crystal; symmetry; case; theory; remark; result
amorphous Al₂O₃ capped with amorphous HfO₂; -; "Hf atom (bonded to 6 O at 1.99 to 2.71 Å; 3.6 Å from the defect's centre; 0.7 Å into the amorphous HfO2 from the interface) at an O vacancy (charge +2; 4.1 Å into the amorphous HfO2 from the interface) in a stack"; HSE06 hybrid DFT; one small model of the interface; ground-state intrinsic atomic orbital charge q_IAO of Hf 1.66 e
Mo(CH3C(CH2)(CH3)N)((CH3)3CN) adsorbed on Si-terminated Mo3Si(110); -; -; r2SCAN+rVV10//rev-vdW-DF2; the same calculation in rev-vdW-DF2 missed its lab check; E_f (vs. Mo(s), CH₄(g), NH₃(g), H₂(g)) 5.52 eV
the gas-phase dissociative ionization e⁻ + Ru(CO)4(PF3) → Ru(CO)4⁺ + PF3 + 2 e⁻; -; -; r2SCAN-D4//ωB97X-D3(BJ); not checked against measurements; thermochemical threshold at 0 K 9.22 eV
wurtzite ZnO:Mg with 50% cation substitution and Mg columns running along the c axis; -; σ = 0, Zn₂₄Mg₂₄O₄₈ cell, uniform +P → layered hexagonal → −P switching; r2SCAN+rVV10; -; "volume per cation site at the transition state 22.71 Å^3; c/a ratio at the transition state 1.362; calculated bandgap (at the transition state) 2.48 eV"
amorphous In-Ga-Zn oxide (In:Ga:Zn = 1:1:4); -; "H atom (neighbours Zn at 1.66 Å (which has 3 O), Zn at 1.83 Å (4 O); nearest O at 2.44 and 2.64 Å) at interstitial H (charge -1; as H on metal; nearest metals Zn at 1.7 Å, Zn at 1.8 Å, Zn at 2.4 Å, Zn at 2.6 Å and Zn at 2.6 Å)"; LAK on r2SCAN geometries; "such values missed their lab check, which had only other elements; a learned potential made the glass; usually not the lowest form at this charge; the sign means little, as η is near 1"; "NQCC C_Q for ²H 0.034 MHz; η (EFG) 0.91"
missing oxygen atom in amorphous In-Ga-Zn oxide with In, Ga and Zn in the atomic ratio 2:1:2; -; N = 161 atoms, sample 3, EF − E_CBM = 0, with respect to ½O₂; HSE06 (relaxed in HSE06); "a learned potential made the glass; not checked against measurements"; "min. E_f over sites (charge state +2) 2.02 eV; min. E_f over sites (charge state 0) 2.32 eV"
a-Si₃N₄ with an areal density of 4.3 per nm² for NH₂ and 4.3 per nm² for NH; -; reaction N-H* + SiH2(NEt2)2 → N-SiH(NEt2)2* + H2 (SiH2(NEt2)2 = bis(diethylamino)silane), cell footprint 2.33 nm², gas pressure set to 10 Pa; transition-state theory on r2SCAN+rVV10; "this method missed its lab check on sticking probabilities; its edge-sharing tetrahedra may be unusually reactive; one patch of a glass that a learned potential made; the slab has a lower form; with estimated vibrations"; "log₁₀ of the Arrhenius prefactor for the surface reaction starting from the adsorbed state, in s⁻¹, at 250 °C 12.1; lg(k/s⁻¹) for the reaction starting from the adsorbed state, 250 °C -1.1"
In-Ga-Zn oxide (amorphous, 3:1:2 metal atomic ratio); -; "O atom (bonded to 3 In and 1 Zn; 2.71 Å from the defect) at an O vacancy holding one H (charge +1; as H on metal; the missing O was bonded to 2 In and 2 Zn; nearest metals Zn at 1.8 Å, In at 2.1 Å, In at 2.5 Å, Zn at 2.6 Å and In at 3.1 Å)"; HSE06 on r2SCAN geometries; "such values missed their lab check; a learned potential made the glass"; ¹⁷O NMR quadrupolar coupling parameter C_Q -2.57 MHz
GaAs (gallium(III) arsenide); No. 216; vacant As site at the Ga-core 30° Shockley partial dislocation, Burgers vector 1/6⟨112⟩, line along ⟨110⟩, glide plane (111), core structure: glide set, with its core atoms paired along the line, one defect per 16.0 Å of line; HSE06 on r2SCAN geometries; not checked against measurements; "equilibrium charge state q at the dislocation core for EF = E_VBM + Eg/2 1 e; thermodynamically stable defect charge state in bulk, midgap Fermi level 1 e; (+3/+1) transition level above the bulk valence band maximum for the defect in bulk material 0.08 eV; (+1/-1) transition level above the bulk valence band maximum for the defect in bulk material 0.80 eV; (-1/-3) transition level above the bulk valence band maximum for the defect in bulk material 1.13 eV"
two-atom system of uncharged Cl and Ag in free space; -; lowest electronic state found, relative to the separated-atom limit; scalar-relativistic r2SCAN; not checked against measurements; "interaction energy at a separation of 1.2 Å 44.11 eV; interaction energy at a separation of 1.3 Å 27.79 eV; interaction energy at a separation of 1.4 Å 16.95 eV; interaction energy at a separation of 1.5 Å 9.678 eV; interaction energy at a separation of 1.6 Å 4.814 eV; interaction energy at a separation of 1.8 Å -0.482 eV"
MgO (magnesia); No. 225; C at the O position, spin-3/2 center with net charge +1 and approximately cubic (Oh) symmetry; HSE06 hybrid DFT; -; "N↑ − N↓ summed over all C atoms 2.21 electrons; N↑ − N↓ summed over all Mg atoms 0.28 electrons; N↑ − N↓ summed over all O atoms 0.51 electrons"
two-atom system of uncharged Mg and Hg in free space; -; lowest state identified, spin-unrestricted SCF; scalar-relativistic LDA; unlike r2SCAN's; "net number of unpaired spins at a separation of 0.3 Å 2; net number of unpaired spins at a separation of 1.4 Å 0.00; net number of unpaired spins at a separation of 1.5 Å 0.00"